Computed values

r2SCAN gives rhombohedral KNbO<sub>3</sub> a largest squared coupling factor of the thickness-shear mode of 89.7 %.
PBEsol gives Ba5O4(O2) (Cm) a largest squared coupling factor of the thickness-shear mode of 19.9 %, a maximum e<sub>31</sub>,f of 1.90 C/m2 and a largest ratio of the squared effective piezoelectric coefficient e<sub>31</sub>,f to the absolute permittivity of 9.3 GPa.
r2SCAN predicts that K2AuNbO4 (Amm2) has a largest squared coupling factor of the thickness-shear mode of 85.0 %.
PBEsol predicts that F₆KRb₂Tb (R3) has a largest squared coupling factor of the thickness-shear mode of 16.4 % and a maximum e<sub>31</sub>,f of 0.60 C/m2.
r2SCAN gives orthorhombic Ge<sub>2</sub>O<sub>9</sub>Sr<sub>2</sub>Te (#23) a largest squared coupling factor of the thickness-shear mode of 6.3 %, a maximum e<sub>31</sub>,f of 0.85 C/m2 and a largest ratio of the squared effective piezoelectric coefficient e<sub>31</sub>,f to the absolute permittivity of 6.6 GPa.
r2SCAN predicts that hexagonal F<sub>6</sub>KO<sub>5</sub>Ta<sub>3</sub> (#174) has a largest squared coupling factor of the thickness-shear mode of 65.7 %, a maximum e<sub>31</sub>,f of 4.04 C/m2 and a largest ratio of the squared effective piezoelectric coefficient e<sub>31</sub>,f to the absolute permittivity of 63.7 GPa.
PBEsol predicts that monoclinic CaLi<sub>2</sub>O<sub>4</sub>Si (#8) has a largest squared coupling factor of the thickness-shear mode of 19.8 %, a maximum e<sub>31</sub>,f of 1.52 C/m2 and a largest ratio of the squared effective piezoelectric coefficient e<sub>31</sub>,f to the absolute permittivity of 22.0 GPa.
r2SCAN gives monoclinic Na<sub>2</sub>O<sub>20</sub>PSi<sub>2</sub>Sr<sub>2</sub>Ti<sub>4</sub>V (#5) a largest squared coupling factor of the thickness-shear mode of 18.5 %, a maximum e<sub>31</sub>,f of 2.76 C/m2 and a largest ratio of the squared effective piezoelectric coefficient e<sub>31</sub>,f to the absolute permittivity of 15.1 GPa.
PBEsol gives monoclinic Li<sub>2</sub>MoO<sub>4</sub>·H<sub>2</sub>O (#4) a largest squared coupling factor of the thickness-shear mode of 12.0 %, a maximum e<sub>31</sub>,f of 0.38 C/m2 and a largest ratio of the squared effective piezoelectric coefficient e<sub>31</sub>,f to the absolute permittivity of 2.7 GPa.
PBEsol gives hexagonal BBaO<sub>4</sub>Sm (#187) a largest squared coupling factor of the thickness-shear mode of 27.0 %, a maximum e<sub>31</sub>,f of 3.39 C/m2 and a largest ratio of the squared effective piezoelectric coefficient e<sub>31</sub>,f to the absolute permittivity of 31.8 GPa.
PBEsol gives Li2SnGeO4 (Cm) a largest squared coupling factor of the thickness-shear mode of 6.2 %, a maximum e<sub>31</sub>,f of 0.84 C/m2 and a largest ratio of the squared effective piezoelectric coefficient e<sub>31</sub>,f to the absolute permittivity of 4.5 GPa.
r2SCAN predicts that tetragonal Cl<sub>4</sub>GaLi (#82) has a largest squared coupling factor of the thickness-shear mode of 4.3 %, a maximum e<sub>31</sub>,f of 0.12 C/m2 and a largest ratio of the squared effective piezoelectric coefficient e<sub>31</sub>,f to the absolute permittivity of 0.4 GPa.